tetragonal SrTiO3(001) with TiO2 termination, initially bare, after uptake of 14.9 HF/nm², 1.21 nm² surface cell; r2SCAN+rVV10 (remark: a rebuilt layer, which a real surface needn't reach); mean Bader charge (added F bonded to 1 Sr and 2 Ti): -0.79 e; mean F-Ti bond length (added F bonded to 1 Sr and 2 Ti): 2.091 Å; mean F-Sr bond length (added F bonded to 1 Sr and 2 Ti): 2.595 Å